crystal  symmetry  functional  result
Ca₂Ag₂Au  C2/m  r2SCAN  density of states at the Fermi level with spin-orbit coupling 0.39 per eV per atom
C₁₆H₁₄N₄OS  P1̄  r²SCAN+rVV10  volume per atom 9.8 Å3/atom